Computed values

We ran DFT (r2SCAN) on MnFe2AlC in C2/m and found that its formation enthalpy is -0.09 eV per atom.